With r2SCAN+rVV10, we obtain for In2ThSnTe4 (P2/m) a barycentre of the filled part of the Te 5p band referenced to the valence band edge E_v of -3.02 eV.
With r2SCAN+rVV10, we obtain for K2Na3TlI6 (C2/m) a barycentre of the filled part of the I 5p band referenced to the valence band edge E_v of -1.36 eV.
With r2SCAN+rVV10, we obtain for Sr2SiTe2Se2 (P2_1/m) a barycentre of the filled part of the Se 4p band referenced to the valence band edge E_v of -2.77 eV.
With DFT (r2SCAN), we obtain for BaMnCm2S5 (I4/mcm) a centre of the filled Cm 5f band with respect to the valence band maximum of -2.84 eV, a S 3p orbital occupancy per atom of 4.9 and a barycentre of the filled part of the S 3p band referenced to the valence band edge E_v of -2.53 eV.